- YCu (1 1 0) in Pm-3m, 14.7 Å slab: MACE-MPA-0 (machine-learned potential) specific surface energy 0.96 J m-2
- hcp rhodium (0001) in P63/mmc, 11.0 Å slab: PET-MAD-S 1.6 (machine-learned potential) specific surface energy 2.34 J m-2
- PdCoOSe in R3m, (11-20) surface, 9.5 Å film: GGA-PBE specific surface energy 0.34 J m-2
- AuIn4 (1 1 0) in Ccce, 5.6 Å slab: r²SCAN specific surface energy 0.51 J m-2
- NbMo in Cmmm, (010) surface, 6.9 Å film: AM05 (remark: doubtful: it includes the strain energy of another functional's geometry) specific surface energy 2.97 J m-2
- 1T-lithium titanium disulfide (10-10) in P-3m1, 11.7 Å slab: GGA-PBE (remark: doubtful: it includes the strain energy of another functional's geometry) specific surface energy 0.53 J m-2
- Li4CdP2 in R-3m, (11-20) surface, 8.7 Å film: GGA-PBE specific surface energy 0.48 J m-2
- zinc silicate (0 1 0) in Pbam, 14.0 Å slab: r²SCAN specific surface energy 1.14 J m-2
- fergusonite YNbO4 in C2/c, (010) surface, 5.5 Å film: MACE-MPA-0 (machine-learned potential) specific surface energy 0.98 J m-2
- orthorhombic magnesium germanium nitride (0 1 0) in Pna21, 9.9 Å slab: PET-OMAD-S (machine-learned potential) specific surface energy 1.77 J m-2
- Ir3Rh (0 1 0) in C2/m, 4.1 Å slab: PET-OMat-S (machine-learned potential) specific surface energy 2.70 J m-2
- PtCdPb (1 0 0) in P4/nmm, 14.2 Å slab: GGA-PBE specific surface energy 0.52 J m-2
- ordered CdSe0.8Te0.2 (1 0 0) in I-4m2, 6.7 Å slab: PET-OMAD-S+D3(BJ) (machine-learned potential) specific surface energy 0.56 J m-2
- AuTlSe2 (1 0 0) in I-4m2, 5.5 Å slab: LDA (remark: doubtful: it includes the strain energy of another functional's geometry) specific surface energy 0.30 J m-2
- GaAlP2 in P3m1, (11-20) surface, 9.7 Å film: LDA (remark: doubtful: it includes the strain energy of another functional's geometry) specific surface energy 0.95 J m-2
- ordered In0.5Ga0.5As0.5Sb0.5 (11-20) in R3m, 8.8 Å slab: RPBE (remark: doubtful: it includes the strain energy of another functional's geometry) specific surface energy 0.19 J m-2
- tungsten (1 1 1), 6.4 Å slab: GGA-PBEsol specific surface energy 4.06 J m-2; vs experiment: W (Im-3m): mean surface energy = 2.8 J/m² (crystal-vapor)
- NbCu (10-10) in P63/mmc, 13.8 Å slab: GGA-PBE (remark: doubtful: it includes the strain energy of another functional's geometry) specific surface energy 1.22 J m-2
- MgCdZn2O4 in P3m1, (11-20) surface, 6.6 Å film: MACE-MPA-0 (machine-learned potential) specific surface energy 0.83 J m-2
- cesium lithium chromate (1 1 0) in F-43m, 5.8 Å slab: GGA-PBE (remark: doubtful) specific surface energy 0.20 J m-2
- Sn6Ge3PbSi2 in C2, (100) surface, 19.9 Å film: RPBE (remark: doubtful: it includes the strain energy of another functional's geometry) specific surface energy 0.66 J m-2
- Mg2OsH6 (1 1 1) in Fm-3m, 11.5 Å slab: SevenNet-0+D3(BJ) (machine-learned potential) specific surface energy 0.71 J m-2
- ordered GaP0.5As0.5 (1 0 0) in C2/m, 13.1 Å slab: GGA-PBE specific surface energy 0.91 J m-2
- bismuth oxyselenide (1 0 1) in I4/mmm, 3.7 Å slab: GGA-PBEsol specific surface energy 0.42 J m-2
- HfTiO4 in C2/m, (100) surface, 18.3 Å film: MACE-MPA-0 (machine-learned potential) specific surface energy 1.46 J m-2
- hcp titanium (0001), 4.6 Å slab: EAM (force field) specific surface energy 1.29 J m-2; vs experiment: Ti (P63/mmc): mean surface energy = 1.7 J/m²
- PbSi5C6 (10-10) in P31m, 9.6 Å slab: GGA-PBE specific surface energy 2.30 J m-2
- rock salt lithium iodide (1 1 0), 4.3 Å slab: GGA-PBEsol specific surface energy 0.17 J m-2
- chalcopyrite copper aluminum diselenide (1 1 0), 7.9 Å slab: GGA-PBEsol specific surface energy 0.46 J m-2
- Th2Cu (1 0 1) in I4/mcm, 8.9 Å slab: PET-OMat-S (machine-learned potential) specific surface energy 1.06 J m-2
- ordered Zr0.5Ti0.5N (0 1 0) in Pmmn, 4.5 Å slab: GGA-PBE specific surface energy 1.30 J m-2
- Al3BiAsSb in P3m1, (11-20) surface, 6.4 Å film: LDA (remark: doubtful: it includes the strain energy of another functional's geometry) specific surface energy 0.66 J m-2